Simulation summary

ωB97M-V//ωB97X-D3(BJ) run on gaseous ZnCl(acac), name: (acetylacetonato)chlorozinc finished: C 2p character of the vertically ionized orbital = 60 %, O 2p character of the vertically ionized orbital = 33 %, r.m.s. radius of the orbital that loses an electron on vertical ionisation = 1.7 Å
ωB97X-D3(BJ) run on gaseous ReO3F, name: fluorotrioxorhenium finished: Re–O distance (center to ligand) = 1.684 Å, Re–F separation = 1.843 Å, F-Re-O bond angle = 110 deg, bond angle ∠(O–Re–O) = 109 deg
r²SCAN + Boltzmann transport with a constant relaxation time run on CaRh6As4 (P-6m2), r2SCAN structure (remark: this method missed its lab check on Hall coefficients for a constant mean free path) finished: ordinary low-field Hall coefficient RH for B ∥ a at 295 K (negative for electrons) = -2.11 ×10⁻¹⁰ m³/C, ordinary part of the weak-field Hall coefficient at 295 K for H//c (RH < 0 if electron-like) = 1.11 ×10⁻¹⁰ m³/C, directionally averaged low-field Hall coefficient R0 at T = 295 K = -1.04 ×10⁻¹⁰ m³/C
HSE06+rVV10 on r²SCAN+rVV10 geometries run on lone Au adatom on a suspended 1H-MoS2 sheet, one layer thick, strained 2% in biaxial tension, with two nearest S vacancies on opposite surfaces (remark: the same calculation in r2SCAN+rVV10 missed its lab check; the top is a crossing of two electronic states) finished: transition-state energy relative to the isolated atom, for passage through the sheet = -1.69 eV, saddle-point energy for permeation through the sheet, relative to an adatom on the pristine sheet = -0.87 eV
r²SCAN on r²SCAN+rVV10 geometries run on bare Rh(111) surface, Si atom (in BrSi; bonded to Br, and to 3 Rh of the surface) of reacted SiBr4 (split into BrSi (on Rh) and 3 × Br (on Rh)), adsorbed at an areal density of 1.01/nm² (remark: other products may be lower) finished: ground-state q_Bader(Si) = 1.58 e, final-state Bader charge of Si, including the core-hole charge = 0.46 e, Bader electrons gained by the adsorbate upon core-hole creation (overestimates the charge transfer) = 1.79
HSE06-D3(BJ)//r²SCAN+rVV10 run on methylated amorphous SiO2 as a model for SiOCH, with 2.8 Si–CH3 nm⁻² and 1.4 OH nm⁻², reaction O-H* + SiH2I2 → O-SiH2I* + HI, simulation cell cross-section 1.45 nm² (remark: not checked against measurements; one patch of a glass that a learned potential made; the slab may have a lower form) finished: final-state energy with products adsorbed, relative to reactants at infinite separation = -0.85 eV, energy of the separated products relative to the separated reactants = -0.60 eV, E_des of the gaseous product = 0.25 eV
ωB97X-D3(BJ) run on gas-phase ligand exchange Ir(C2H4)2Cp + AlCl3 → Ir(C2H4)2Cl + AlCpCl2 finished: ΔrS(298 K, 1 bar) = 31.7 J/(mol K), zero-point energy difference (products minus reactants) = -2.1 kJ mol⁻¹
PBEsol (partly with r²SCAN force constants) + T-matrix and Boltzmann transport run on zincblende GeSi (F-43m), boron substitutional on germanium, ordered model, q = -1, without phonon-carrier scattering (remark: the same calculation in r2SCAN missed its lab check on dopants that give free carriers; the real, disordered material conducts heat much less well) finished: lattice thermal conductivity at 300 K for a defect concentration of 1 × 10¹⁷ cm⁻³ = 109 W m-1 K-1, κ_lat(300 K) at a defect concentration of 1×10¹⁸ cm⁻³ = 108 W m-1 K-1, phonon thermal conductivity at 300 K and a defect density of 1 × 10¹⁹ cm⁻³ = 100 W m-1 K-1, lattice thermal conductivity at 300 K for a defect concentration of 1 × 10²⁰ cm⁻³ = 66.8 W m-1 K-1, lattice thermal conductivity κL (300 K, 1e21 defects/cm³) = 27.4 W m-1 K-1